| crystal | space group | system | functional | result |
|---|---|---|---|---|
| CuIn2GeO6 | P-6m2 | +2.4% biaxial strain in the (0001) plane, other dimensions held | r²SCAN | mean nearest-neighbor separation 1.969 Å; shortest O–neighbor distance in the first coordination shell 1.805 Å; distance from oxygen to the furthest atom in its first coordination sphere 2.138 Å |
| TiTaNi2Al4 | Pmm2 | +2.25% shear strain between [001] and [010] | GGA-PBEsol | mean nearest-neighbor separation 2.545 Å; shortest Al–neighbor distance in the first coordination shell 2.437 Å; distance from aluminum to the furthest atom in its first coordination sphere 3.239 Å |
| TiNb2N3 | C2/m | -3.6% biaxial strain in the (001) plane, other dimensions held | GGA-PBE | mean nearest-neighbor separation 2.091 Å; shortest Ti–neighbor distance in the first coordination shell 2.052 Å; distance from titanium to the furthest atom in its first coordination sphere 2.081 Å |
| RuPdPt2Ge4 | Pm | on the lattice of RuPdNi2Ge4 | GGA-PBEsol | mean nearest-neighbor separation 2.428 Å; average Pt-site bond length (6 nearest neighbors) 2.485 Å |